Simulation summary

hybrid DFT (HSE06) run on Cs₂RbMg₃H₉ [R3̄m], uniaxial strain ε = -3% along [112̄0] finished: atomic volume = 15.9 Å^3/atom
DFT (r2SCAN) run on Ca₂PdInN [P4/mmm] finished: atomic volume = 19.9 Å^3/atom
DFT (r2SCAN) run on ZrCdGa2 [P4/mmm], at 1.5 GPa finished: atomic volume = 18.0 Å^3/atom
SevenNet-l3i5 (machine-learned potential) run on Ge₃Si₇ [Imm2], uniaxial strain ε = +1% along [010] finished: atomic volume = 21.5 Å^3/atom
optB88-vdW run on PtPbAsO₆ [P312] finished: atomic volume = 12.9 Å^3/atom
DFT (r2SCAN) run on Mg₂AsN₃ [Cmc2₁] finished: atomic volume = 12.0 Å^3/atom
HISS run on Pb4S2SeTe [I-4m2], at 0.5 GPa finished: atomic volume = 28.9 Å^3/atom
DFT (LDA) run on LuInSi₂O₇ [C2] finished: atomic volume = 12.0 Å^3/atom
GAM run on CuGa₃As₂Te₂ [P4̄m2], (110) plane strained biaxially by +1% finished: atomic volume = 27.7 Å^3/atom
DFT-PBEsol run on Ti₂NbCuAl₄ [Pmmm] finished: atomic volume = 15.2 Å^3/atom
r2SCAN+D4 run on CsKRb₂Na₄Te₄ [I4mm] finished: atomic volume = 37.4 Å^3/atom
DFT (LDA) run on KCl₂F [P4/mmm] finished: atomic volume = 22.1 Å^3/atom
DFT (LDA) run on Ta2Si [I4/mcm] finished: atomic volume = 15.5 Å^3/atom
hybrid DFT (HSE06) run on Sc4SbGaN2 [P-6m2] finished: atomic volume = 16.2 Å^3/atom
DFT-PBEsol run on ReCoB₂ [Amm2] finished: atomic volume = 8.8 Å^3/atom
DFT-PBEsol run on SrNiSi [P4/nmm], (001) plane strained biaxially by +1% finished: atomic volume = 22.6 Å^3/atom